compound	case	theory	remark	transition level above valence band of In0.5Ga0.5As (+1/0) [eV]	transition level above valence band of In0.5Ga0.5As (+1/-3) [eV]
gallium vacancy near the interface of Al₂O₃ with the As-terminated (001) surface of In₀.₅Ga₀.₅As	depth 8.4 Å in In₀.₅Ga₀.₅As from interface 2, the lower (001) In₀.₅Ga₀.₅As face, As-terminated, in contact with Al₂O₃, bonded to 4 As	r²SCAN	one site in one model; one charge is only metastable; the defect moves or rebonds away from this site; not converged with the cell's size; the same calculation in HSE06 missed its lab check	0.74	0.34